First-principles data

Compound & Symmetry & System & Functional & Remark & Result & experimental value \\
\hline
zinc blende GaN & - & - & hybrid DFT (HSE06) & - & calculated smallest direct gap 2.856 eV & band gap = 3.3 eV (zincblende, 0 K, direct) \\
InGa3N4 (indium gallium nitride) & P6_3mc & - & DFT (r2SCAN) & - & volume 12.3 Å³ per atom & - \\
Al2PSb & R3m & at 8 GPa & DFT (PBEsol) & doubtful: the gap is so narrow that the bands may be crossed or inverted & calculated band gap 0.04 eV & - \\
M'-type O4TaY & - & -1.2% biaxial strain in the (001) plane & DFT (PBEsol) & - & electron effective mass 1.70 electron masses & - \\
Nb2Ta3C5 (niobium tantalum carbide) & R3m & - & PET-OMAD-S (machine-learned potential) & - & lowest optical phonon at the zone centre (negative if imaginary) 62.71 cm⁻¹ & - \\
Co2NiSn6 intermetallic & P-3m1 & - & SevenNet-0 (machine-learned potential) & - & formation energy -0.12 eV per atom & - \\
Tl2NiZrTe4 & I-42m & - & DFT (PBEsol) & - & volume 28.5 Å³ per atom & - \\
YSc2N3 (yttrium scandium nitride) & P-3m1 & - & MACE-MPA-0+D3(BJ) (machine-learned potential) & - & volume 12.3 Å³ per atom & - \\
MoPtSi (molybdenum platinum silicide) & I4mm & - & LAK & - & density of states within about 0.2 eV of the Fermi level 0.816 states/eV per atom; mean Fermi velocity 4.172 10⁵ m/s & - \\
Ba2ScTaO6 (barium scandium tantalum oxide) & P4/mmm & -2.4% biaxial strain in the (001) plane & DFT (r2SCAN) & without LO-TO splitting & highest zone-center phonon 722 cm⁻¹ & - \\
Ge2Te5V2 & P-3m1 & - & DFT-LDA & - & spin polarisation near the Fermi level 95.82 %; largest spin moment on one atom 1.908 μB & - \\
YSc4InN6 (yttrium scandium indium nitride) & C2 & - & DFT (r2SCAN) & - & hole mass (harmonic mean over directions) 0.477 m_e & - \\
HfMoN2 (hafnium molybdenum nitride) & P-6m2 & - & PET-OMat-S (machine-learned potential) & - & shear modulus (Hill average) 73.31 GPa; Young's modulus (Hill average) 200.3 GPa; Poisson's ratio (Hill average) 0.366; longitudinal speed of sound in a polycrystal 5.911 km/s; transverse speed of sound in a polycrystal 2.715 km/s; elastic Debye temperature 391.1 K & - \\
CuIn2GeO6 & P-6m2 & +2.4% biaxial strain in the (0001) plane, other dimensions held & DFT (r2SCAN) & - & magnetic moment 0.12 μB per atom & - \\
Al2AsGaN4 & P-42m & - & DFT-LDA & - & volume 11.6 Å³ per atom & - \\
Ca2FeMoBi4 & P-4m2 & at 6 GPa & MS2 & - & density of states within about 0.2 eV of the Fermi level 0.477 states/eV per atom; spin polarisation near the Fermi level -6.61 %; largest spin moment on one atom 2.474 μB & - \\